At the LAK on r2SCAN geometries level, an O atom (bonded to 1 Ga and 3 Zn; to 1 In, 1 Ga and 2 Zn without the defect; 3.33 Å from the defect) at interstitial H (charge +1; as a hydroxyl; nearest metals Ga at 2.3 Å, Zn at 2.5 Å, In at 2.6 Å, In at 2.9 Å and Ga at 2.9 Å) in a-InGaZnO (In:Ga:Zn = 1:3:6) (remark: such values missed their lab check; a learned potential made the glass) shows a ¹⁷O quadrupolar coupling constant C_Q of -2.63 MHz.
According to ωB97M-V//r2SCAN+rVV10, adsorption system of MoOCl₄ on hydroxylated Al₂O₃(0001) (α phase), 15.3 bridging OH nm^-2 (molecular adsorption, coverage 0.73 nm⁻²) (remark: not checked against measurements; a bond of the surface opens) has a ΔE_ads (negative means binding) of -0.81 eV.
According to r2SCAN meta-GGA, diffusion of the Ru self-interstitial in bulk CsCl-type RuAl (remark: not checked against measurements) has a migration activation energy of 0.07 eV.
According to ωB97M-V with measured sublimation enthalpies, the reaction 2 MoO2Br2(g) + SiH(CH3)3(g) → Mo(s) + MoOBr2(g) + SiBr2(g) + 3 CO(g) + 5 H2(g) (remark: this method missed its lab check) has a ΔH(298 K) of reaction of 5.67 eV.
According to a collision-limit estimate on ωB97M(2)//PBE0-D3(BJ), the gas-phase reaction TaCl4(OtBu) → TaCl4 + OtBu (remark: not checked against measurements) has an upper-bound log10 k(p→∞) at 200 °C, with k in s⁻¹ of -26.5, an upper-bound log10 k(p→∞) at 300 °C, with k in s⁻¹ of -18.5 and an upper-bound log10 k(p→∞) at 400 °C, with k in s⁻¹ of -12.8.
According to PBEsol ΔSCF on r2SCAN+rVV10 geometries, a surface Ru atom (bonded to 9 Ru, and to O of the adsorbate; 1.2 Å below the adsorbate-free surface's top heavy atom) beside intact adsorbed Si(OEt)4 on Ru(0001)-(2×2) with 0.25 ML of O in hcp sites (surface concentration Γ = 0.99 nm⁻²) (remark: its lab check passed, but had no case like this) has a BE(Ru 3d5/2) relative to the Fermi edge with single-line experimental calibration of 279.65 eV and a Ru 3d5/2 binding energy shift relative to the substrate peak of -0.34 eV.
According to r2SCAN+rVV10, atomic N adsorbed on amorphous Si3N4 with 4.3 NH2 and 4.3 NH per nm² (coverage 0.86 per nm²) (remark: one small patch, and a learned potential made the glass; the surface is metastable, as it has a lower form; a bond of the surface opens) has a shortest interfacial N-Si bond, adsorbate N to substrate Si of 1.76 Å and a nearest adsorbate N–surface N bond distance of 1.35 Å.
At the HSE06 (partly with r2SCAN force constants) + T-matrix and Boltzmann transport level, a Si_Al center in zincblende aluminum monophosphide (F-43m, No. 216) (charge state +1, free-carrier scattering neglected, defect concentration 1 × 10²⁰ cm⁻³) (remark: the same calculation in r2SCAN missed its lab check on dopants that give free carriers; the defect's scattering is probably a little low) shows a lattice thermal conductivity reduction at 300 K of 16 % and a thermal resistivity increment ΔW (300 K) of 1.8 m K/kW.
According to ωB97X-D3(BJ), gaseous Hf(MeCp)(NMe2)⁺ (doublet, rearranged, cation of: (dimethylamido)(methylcyclopentadienyl)hafnium) has a Hf-C distance (min.) of 2.421 Å and a Hf–N distance of 1.959 Å.
At the ωB97X-D3(BJ) level, gaseous BCl3(OMe2)⁻ (doublet, in loosely held pieces, anion of: trichloro(dimethyl ether)boron) shows a zero-point energy of 2.207 eV.
At the r2SCAN+rVV10 level, SnH4 adsorbed on α-cristobalite SiO2(101) with 4.9 single silanols per nm² (coverage 0.61 per nm², intact) (remark: this method missed its lab check) shows a ΔE_ads (negative means binding) of -0.27 eV.
At the r2SCAN meta-GGA level, Mo at the Σ5 (310)[001] symmetric tilt grain boundary in fcc Rh (substitutional at Rh site, 1.09 solute atoms/nm²) shows a min. Mo-Rh interatomic distance, d_min of 2.60 Å, a Bader partial charge on the Mo solute of 1.11 e and an additional expansion perpendicular to the boundary plane vs. the clean boundary of 0.01 Å.
At the r2SCAN meta-GGA level, an O atom (bonded to 1 In, 1 Ga and 1 Zn at 1.83 to 2.10 Å) in a-InGaZnO₄ model prepared by cooling at 270 K/ps (quenched sample no. 1, free of defects) (remark: such values missed their lab check; a learned potential made the glass; the sign means little, as η is near 1) shows a ¹⁷O quadrupolar coupling constant C_Q of -2.39 MHz and a η_Q of 0.93.
At the r2SCAN meta-GGA level, an Al_Hf center in monoclinic hafnium(IV) oxide (overall spin moment 1 μB when the defect charge is 0, 0 μB when it is -1) (remark: the same atoms are lower as another defect; from an extrapolated curve; such values missed their lab check) shows a structural relaxation energy of the q = 0 state from the atomic positions of the q = -1 state of 0.73 eV and a HR factor, q = 0, starting at the q = -1 geometry of 26.
According to rev-vdW-DF2, HCO* → CH* + O* on Si-precovered Co/Si-terminated CoSi(100) (13.7 Si/nm²) (1.17 nm² of surface per periodic cell) (remark: this method missed its lab check on clean surfaces' barriers; the barrier may be far too high, as the path may not begin at the reactant's lowest pose; the clean surface's value is doubtful) has a ΔE_a,app (covered − clean), with gas-phase reference states of -0.01 eV.
At the ωB97M-V//ωB97X-D3(BJ) level, the gas-phase dissociative electron attachment e⁻ + RhCp(C2H4) → Rh(C2H4) + Cp⁻ (remark: not checked against measurements) shows a thermodynamic threshold (T = 0 K) of 1.34 eV.